DFT results

formula & system & theory & remark & energy difference from the AbBcBbA BcCaCcB stacking [meV per unit cell] & vertical separation between the closest atomic planes of neighboring layers [Å] & Δφ (electrostatic potential in vacuum, above minus below) [mV] \\
\hline
a bilayer of MoSiGeN4 (N-Si-N-Mo-N-Ge-N from the bottom) on MoSi2N4 midway between AbBcBbA BcCaCcB and AbBcBbA CaAbAaC stacking & sites lettered from the bottom, anions in capitals, strained to a common lattice & r2SCAN+rVV10 & not checked against measurements & 13.33 & 3.074 & -581.5 \\